First-principles data

1. reduced-density amorphous InGaZnO₄ (ρ = 4.75 g cm⁻³), O atom (bonded to 1 In and 2 Zn; 3.52 Å from the defect) at an O vacancy (charge +2; the missing O was bonded to 1 In, 1 Ga and 1 Zn; nearest metals In at 2.4 Å, Zn at 2.5 Å, Ga at 3.0 Å, Ga at 3.4 Å and Zn at 3.8 Å): HSE06 on r²SCAN geometries (remark: such values missed their lab check; a learned potential made the glass; includes a lasting rearrangement of the glass) ¹⁷O QCC (C_Q) 5.50 MHz
2. XeF₂ adsorbed on the bare (0001) facet of Co, coverage 1.19 per nm², reacted: split into Xe (unbound) and 2 × F (on Co), 2 Xe-F bonds opened: r²SCAN+rVV10 (remark: this method missed its lab check) reactive adsorption energy from the gas (negative if exothermic) -6.20 eV
3. elemental silicon, substitutional Cd (Cd(Si)), charge -1, spin 1/2, about Cs symmetry, nucleus: Si with 4 Si at 2.36 Å, 3.72 Å from the atom with the most spin, mean of 2 alike: HSE06 hybrid DFT (remark: sensitive to the k-mesh; the isotropic part lacks core polarization) ²⁹Si isotropic hyperfine coupling constant -21.3 MHz, ²⁹Si anisotropic HFCC A_aniso (A∥ = A_iso + 2A_aniso) -4.81 MHz
4. gas-phase reaction LaCp2(nPr) → LaCp2 + nPr: a collision-limit estimate on r²SCAN-D4//PBE0-D3(BJ) (remark: not checked against measurements) common logarithm of an upper bound on the high-pressure-limit rate constant in s⁻¹ at 200 °C -7.1, common logarithm of an upper bound on the high-pressure-limit rate constant in s⁻¹ at 300 °C -2.5, common logarithm of an upper bound on the high-pressure-limit rate constant in s⁻¹ at 400 °C 0.7
5. amorphous oxide with a metal composition of In:Ga:Zn = 3:2:1, O atom (of those within 4 Å) whose 1s level changes most at an O vacancy (charge 0): LAK on r²SCAN geometries (remark: such values missed their lab check; a learned potential made the glass; some sites may ionize in a larger cell; some sites aren't minima in HSE06) mean absolute nuclear quadrupole coupling constant C_Q of oxygen-17 across 8 sites 3.85 MHz, 8-site minimum of the magnitude of C_Q = eQV_zz/h for O-17 2.16 MHz, unsigned ¹⁷O QCC (C_Q), max. over 8 sites 5.45 MHz, 1σ dispersion in the magnitude of C_Q (e²qQ/h) for ¹⁷O over 8 sites 1.43 MHz
6. bare monoclinic ZrO2(-111), surface Zr atom (bonded to 6 O and H; 0.8 Å below the adsorbate-free surface's top heavy atom; one of 2 alike) beside reacted trisilylamine (split into SiH3 (on O) and H6NSi2 (on Zr)), coverage 0.75 per nm²: PBEsol ΔSCF on r²SCAN+rVV10 geometries (remark: its lab check passed, but had no case like this; its calibration, in a metal, may not carry over; other products may be lower; less sure for a transition metal in a compound) E_B(Zr 3d5/2) (adsorbate-free surface E_vac = 0, calibrated to one experimental line) 186.28 eV
7. Mo(110) with half a monolayer of O adsorbed at three-fold hollows in a (2×1) pattern, surface Mo atom (bonded to 2 O and 10 Mo, and to Si of the adsorbate; 1.1 Å below the adsorbate-free surface's top heavy atom) beside intact adsorbed Si2H6, adsorbate coverage of 0.89 per nm²: r²SCAN on r²SCAN+rVV10 geometries (remark: partly dissociated, with a bond stretched by over 18%) Bader atomic charge q(Mo) in the electronic ground state 0.64 e, Bader charge of Mo with the core hole (hole charge included) 0.17 e
8. interstitial O at the metastable form of the coincidence interface of Al3Sc(111) with N-terminated wurtzite AlN(000-1), 1.16 nm² of interface per solute atom, surface cell ratio 4:13, relative rotation 13.9°, residual AlN strain 3.2% / 3.2%: DFT (PBEsol) (remark: not checked against measurements; an idealized interface, with no sites tried inside the AlN; the clean interface may be only metastable) lowest segregation energy relative to an interstitial site in bulk Al₃Sc (negative = favored) -2.00 eV
9. 180° wall with an (100) wall plane in the polar o-phase (Pca2_1) of HfO₂, with the tetragonal pattern reversed and the polar layers in register, at +2% biaxial strain across the polar axis: r²SCAN+rVV10 (remark: not checked against measurements) DW energy 348.9 mJ/m², barrier for the whole domain wall to move one step, with oxygen crossing the cation plane 18.8 mJ/m², change in polarization across the wall, with oxygen crossing the cation plane 141.3 μC/cm², expansion perpendicular to the domain wall -10 pm
10. amorphous oxide with a metal composition of In:Ga:Zn = 1:3:6, O atom (bonded to 2 In and 2 Zn at 2.01 to 2.25 Å), sample 4, generated by quenching, no defect introduced: r2SCAN meta-GGA (remark: such values missed their lab check; a learned potential made the glass) ¹⁷O QCC (C_Q) -1.48 MHz, η_Q 0.40
11. [Ga(H₂O)₆]³⁺(aq) + C₃H₅NO₂S²⁻(aq) ⇌ [Ga(C₃H₅NO₂S)(H₂O)₃]⁺(aq) + 3 H₂O, ligand, in any protonation state: L-cysteinate: PBE0-D3(BJ)/SMD//B3LYP-D4 with no outer waters (remark: the same calculation in ωB97M-V/SMD missed its lab check; the method's mean absolute error on like measurements is 8.8 log units) log K for binding at 25 °C 43.4
12. hafnium zirconate in Cmmm, Si-on-O substitution (Si(O)), site 4g, first coordination shell of 1 Hf and 2 Zr, d_avg = 2.10 Å: DD-RSH-CAM (remark: a further charge may be stable) maximum stable charge state, q_max 6 e, lowest charge state that is stable -4 e
13. gaseous Au(OH), name: hydroxogold: ωB97M-V//ωB97X-D3(BJ) O 2p weight in the hole orbital created by vertical ionization 79 %, Au 5d weight in the hole orbital created by vertical ionization 20 %, √⟨r²⟩ of the orbital emptied upon vertical ionization 1.3 Å
14. an extra Na atom in amorphous Ta2O5, charge +1, mean over cells: r2SCAN meta-GGA (remark: a learned potential made the glass) Bader charge of sodium (Na) at the beginning of the diffusion hop 0.90 e, total spin moment at the initial state (IS) of the hop 0 Bohr magnetons, shortest interatomic distance to Na in the initial state of migration 2.34 Å, distortion energy of the amorphous matrix in the initial state of migration 0.37 eV
15. Ni(CO)₄/purge/Si₂H₆/purge thermal ALD cycle for Ni₂Si on δ-Ni₂Si(100) (Ni-terminated, axes ordered b < a < c), doses: 10 Pa for 2 s then 100 Pa for 10 s, with 5 s purges: a mean-field microkinetic model on rev-vdW-DF2 (worse than guessing on published processes) (remark: this model missed its lab check; growth from the precursor alone may be false; the model has no sink for the precursor's carbon, so any that stays limits growth; saturation is unsure, as dense layers rebuild the surface; unlimited, CVD-like growth from an endless supply of gas, with solid C favoured) net GPC (Ni, 100 °C) 1900 atoms/nm², net GPC (Si, 100 °C) 1400 atoms/nm²
16. gas-phase protolytic ligand exchange between TiBr₄ and HN(CH₃)₂ forming Ti(N(CH₃)₂)Br₃ and HBr: ωB97M-V//ωB97X-D3(BJ) (remark: this method missed its lab check on activation energies) activation enthalpy at 298 K relative to the separated reactants on the singlet surface 40.2 kJ mol⁻¹
17. SiFI_ad → SiI_ad + F_ad on IrSi (011) (Si-terminated, axes b < a < c): optB88-vdW//rev-vdW-DF2 (remark: the same calculation in rev-vdW-DF2 missed its lab check) activation barrier relative to the adsorbed reactant 0.51 eV
18. free-standing (100) film of 6 cation layers cut from body-centred tetragonal (P42/mnm) AlN, indices based on a 5.3 × 5.3 × 3.1 Å unit cell, bare surfaces: r²SCAN+rVV10 (remark: this method missed its lab check) percentage change from bulk in the separation of cation layers 1 and 2 (labelled from the surface inwards, mean of upper and lower faces) -5.3 %, percentage change from bulk in the separation of cation layers 2 and 3 (labelled from the surface inwards, mean of upper and lower faces) -1.0 %, percentage change from bulk in the separation of cation layers 3 and 4 (labelled from the surface inwards, mean of upper and lower faces) -0.4 %
19. amorphous MoO3 with 4.1 OH per nm² (a model of molybdenum's native oxide), reaction O-H* + MoO2Cl2 → O-MoO2Cl* + HCl at a full inhibitor layer of aniline (bound by aniline + OH* → C6H6N* + H2O; 2.7 per nm²), 1.46 nm² cell, gas at 10 Pa: transition-state theory on rev-vdW-DF2//r²SCAN+rVV10 (remark: not checked against measurements; from a constrained structure, not a true saddle; one patch of a glass that a learned potential made; with estimated vibrations) Arrhenius activation energy of the surface reaction starting from the adsorbed state at 400 °C 0.82 eV, lg(k/s⁻¹) for the reaction starting from the adsorbed state, 400 °C 7.1, common logarithm of the rate coefficient for the reverse process (per second) at 400 °C 8.3, log10 γ (γ = reaction probability per collision) at 400 °C -6.7
20. coincidence interface of Cu(111) with Al-terminated α-Al2O3(0001), commensurate 13:4 interface supercell, rotated 13.9°, Al₂O₃ strained -4.2%/-4.2%: r2SCAN meta-GGA (remark: not checked against measurements; an idealized interface; the partner is strained, as a thick film wouldn't be) work of separation for cleavage within the Cu, with its interfacial layer left attached 2.87 J/m^2
21. the aqueous cleavage of the Ti-O bond of Ti(OH)3-OTi(OH)3 (a cluster model of TiO2) by two HF, 3 further explicit waters, etchant at 1 mol/L, its parts already together, a path on which the metal first binds the new group: ωB97M-V/SMD//B3LYP-D4 (remark: this method missed its lab check; includes the metal's uptake of water; the metal may hold too few waters; forms with a further bridge, which can be much lower, were left out) third-intermediate free energy relative to infinitely separated reactants (non-water ligand added to the metal, bond still intact, T = 25 °C) -63.9 kJ mol⁻¹, ΔG(TS4) vs. separated reactants (H transfer, 25 °C) -26.9 kJ mol⁻¹, Gibbs energy of the fourth intermediate relative to the separated reactants (with the bond whole and a new group other than water on the metal, 25 °C) -37.0 kJ/mol, Gibbs free energy at 25 °C of the fifth transition structure (breaking Ti–O bond) referenced to the infinitely separated reactants -33.8 kJ mol⁻¹, Gibbs free energy of the product complex relative to the separated reactants at 25 °C -42.0 kJ mol⁻¹
22. aqueous conversion of [Zn(C6H6O7)(H2O)3] (octahedral, singlet, ligand bound by 1 alcohol OH and 2 carboxyl O, protonated at carboxyl O and coordinated alcohol O) to [Zn(C6H6O7)(H2O)5] (octahedral, singlet, ligand bound by 1 carboxyl O, protonated at alcohol O and carboxyl O), balanced by liquid water; ligand, in any protonation state: citrate: ωB97M-V/SMD//B3LYP-D4 with 12 explicit outer waters and a learned potential's vibrations (remark: not checked against measurements; unsure by about 10 kJ/mol) change in standard Gibbs free energy at 25 °C 26.0 kJ mol⁻¹
23. an isolated pair of neutral B and S atoms, lowest electronic state found, classical scattering by the repulsive part of the potential, S striking B at rest, by laboratory energy: scalar-relativistic r²SCAN (remark: not checked against measurements) nuclear stopping cross-section S_n(E) at E = 397 eV 280 eV Å², nuclear stopping cross-section S_n(E) at E = 1190 eV 406 eV Å², nuclear stopping cross-section S_n(E) at E = 3966 eV 544 eV Å², nuclear stopping cross-section S_n(E) at E = 11897 eV 581 eV Å²
24. gas-phase dissociative electron attachment e⁻ + BCl2(NMe2) → BCl(NMe2)⁻ + Cl: ωB97M-V//ωB97X-D3(BJ) (remark: not checked against measurements) reaction threshold energy from thermochemistry at 0 K 4.60 eV
25. Ru(0001) clean surface, reaction WF5* → WF4* + F* (further dissociation; following WF6 → WF5* + F*; the grafted W is bonded to three Ru of the surface), surface supercell of 1.01 nm²: rev-vdW-DF2//r²SCAN+rVV10 (remark: not checked against measurements) activation energy 0.14 eV, E_a,rev 0.37 eV, overall reaction barrier, maximum energy rise from any state to a subsequent state 0.14 eV
26. pristine TiN(100), reaction InCp → C5H4In* + H* (by C-H scission, with the H going to the surface's N; InCp = (cyclopentadienyl)indium), supercell area of 1.16 nm²: RPBE//r²SCAN+rVV10 (remark: r2SCAN+rVV10 missed its lab check on barriers; its electronic state is in doubt) activation barrier relative to the adsorbed state 1.30 eV, E_TS − E(separated reactants) 1.59 eV
27. α-cristobalite SiO₂(101) with 4.9 single Si-OH groups per nm², reaction O-Sn(NMe2)3* + NH2 → O-Sn(NMe2)2(NMeCH2)* + NH3 (hydrogen abstraction by a radical; following O-H* + Sn(NMe2)4 → O-Sn(NMe2)3* + HNMe2; the grafted Sn is bonded to one O of the surface), surface supercell of 1.63 nm²: ωB97M-V//r²SCAN+rVV10 with a CCSD(T) cluster correction (remark: not checked against measurements; a lower path may exist; depends on whether the radical takes a hydrogen bond) E_a from the adsorbed state 0.12 eV, saddle-point energy relative to the separated reactants 0.13 eV, reverse activation energy from the adsorbed products 1.40 eV, ΔE‡_overall, largest rise from any state to a subsequent one, desorption step included 0.52 eV
28. reaction Rh(CH2CHCH2)3(g) + AlI3(g) + 3/2 H2(g) → RhAl(s) + 3 CH3CHCH2(g) + 3/2 I2(g): RPBE//rev-vdW-DF2 (remark: this method missed its lab check, putting depositions too far uphill) electronic reaction energy ΔE_r -1.72 eV, ΔG_rxn (200 °C, each gas at 1 bar) -2.55 eV, ΔG_rxn (300 °C, each gas at 1 bar) -2.77 eV, ΔG_rxn (400 °C, each gas at 1 bar) -2.97 eV
29. H-transfer step from adsorbed SiH(CH₃)₃ to the W(110) surface, SiH(CH₃)₃* → Si(CH₃)₃* + H*: harmonic transition-state theory on RPBE//rev-vdW-DF2 (remark: it probably has a faster way to split; no saddle was found on the path; a reactant or product has no intact minimum) log10 of the reverse rate coefficient in s⁻¹ per surface site at 300 °C, for unit coverages of the reacting species 8.6
30. gas-phase reaction SiH3Br → SiH2Br + H: PBE0-D3(BJ) r(Si-H), leaving ligand, reactant geometry 1.480 Å, summed Wiberg-Mayer bond order to the departing ligand 0.94, k_rel (relaxed force constant) of the bond undergoing dissociation 290 N/m, net charge on the dissociating ligand in the undissociated reactant from Bader analysis -0.66 e, electronic bond dissociation energy without fragment relaxation 379 kJ mol⁻¹
31. rearranged V(O)H₃⁺ → VH₃ + O⁺ (gas phase): ωB97M-V//ωB97X-D3(BJ) (remark: not checked against measurements; unsure, as CCSD(T) disagrees; spin-contaminated; lacks the spin-orbit correction) E_diss at 0 K 12.53 eV
32. cubic boron monoarsenide in F4̄3m, F-on-As substitution (F(As)), charge state +1, 1 unpaired electron, off-center F: HSE06 hybrid DFT (remark: from a small supercell, whose images affect the defect strongly) smallest eigenvalue of the on-site force-constant matrix of F 2.9 eV/Å², middle eigenvalue of the on-site force-constant matrix of F 3.0 eV/Å², F self-force constant along the stiffest principal axis 23.9 eV/Å²